Computed values

| Crystal | Symmetry | Method | Remark | Mixing energy relative to Rb3RhCl6 and Rb3RhF6 in the P-3m1 structure [meV per atom] |
|---|---|---|---|---|
| Rb3RhCl5F | Cm | HSE | doubtful: the cell and its end members may not have kept one structure | 6.329 |